Computed values

formula & space group & case & functional & remark & result \\
\hline
thorium chromium sulfide (ThCrS3) & Pnma & (001) slab, 5.8 Å slab & DFT (PBEsol) & not the ground state & average DOS within approximately ±0.2 eV of the Fermi level 0.395 states/eV per atom; spin polarization near the Fermi level 54.43 %; largest single-site spin moment (m_max) 3.049 μB \\
(0001)-oriented intermetallic RhZn2Ga surface & P63/mmc & 7.9 Å slab & DFT (r2SCAN) & doubtful & average DOS within approximately ±0.2 eV of the Fermi level 0.425 states/eV per atom \\
LiMoOsAl & F-43m & (110) surface, 10.6 Å film & DFT (r2SCAN) & - & average DOS within approximately ±0.2 eV of the Fermi level 0.590 states/eV per atom \\
(11-20)-oriented intermetallic Sc2CuGa3 surface & P3m1 & 4.2 Å slab & DFT (PBEsol) & - & average DOS within approximately ±0.2 eV of the Fermi level 0.968 states/eV per atom \\
CrIr & P-6m2 & - & TM & - & average DOS within approximately ±0.2 eV of the Fermi level 0.885 states/eV per atom; Fermi-surface average of vF 4.080 10⁵ m/s \\
(10-10)-oriented intermetallic LuPtSn surface & P-62m & 6.4 Å slab & hybrid DFT (HSE06) & - & average DOS within approximately ±0.2 eV of the Fermi level 0.546 states/eV per atom \\
vanadium molybdenum nitride (VMoN) & P4/nmm & (100) slab, 5.8 Å slab & DFT (PBEsol) & - & average DOS within approximately ±0.2 eV of the Fermi level 0.775 states/eV per atom \\
intermetallic ScPtSn & - & (10-10)-oriented film, ~8 Å thick, outermost Pt replaced by Pd & TM & - & average DOS within approximately ±0.2 eV of the Fermi level 0.843 states/eV per atom \\
CoCu6Al & R-3m & (11-20) surface, 6.0 Å film & HISS & - & average DOS within approximately ±0.2 eV of the Fermi level 0.253 states/eV per atom; spin polarization near the Fermi level -8.09 %; largest single-site spin moment (m_max) 1.945 μB \\
(110)-oriented intermetallic Ti5MoZn4 surface & P4/mmm & 6.7 Å slab & hybrid DFT (HSE06) & - & average DOS within approximately ±0.2 eV of the Fermi level 0.628 states/eV per atom \\
(110)-oriented intermetallic ZrTi2Nb6 surface & C2/m & 8.3 Å slab & r2SCAN+SOC & - & average DOS within approximately ±0.2 eV of the Fermi level 1.168 states/eV per atom \\
molybdenum carbide (Mo2C) & - & (11-20)-oriented film, ~10 Å thick, outermost Mo replaced by Cr & DFT (PBEsol) & - & average DOS within approximately ±0.2 eV of the Fermi level 0.779 states/eV per atom; spin polarization near the Fermi level 22.12 %; largest single-site spin moment (m_max) 1.515 μB \\
Ca3Mg3In2Ga & P-62m & (10-10) surface, 13.7 Å film & DFT (PBEsol) & doubtful & average DOS within approximately ±0.2 eV of the Fermi level 0.599 states/eV per atom \\
(100)-oriented intermetallic BaAu2Sn2 surface & P4/nmm & 4.8 Å slab & vdW-DF3-opt2 & doubtful & average DOS within approximately ±0.2 eV of the Fermi level 0.554 states/eV per atom \\
(100)-oriented intermetallic ZrRuAl surface & Cmcm & 4.1 Å slab & DFT (PBEsol) & - & average DOS within approximately ±0.2 eV of the Fermi level 0.937 states/eV per atom \\
Pt2CuGa & I4/mmm & (100) surface, 4.0 Å film & hybrid DFT (HSE06) & doubtful & average DOS within approximately ±0.2 eV of the Fermi level 0.341 states/eV per atom \\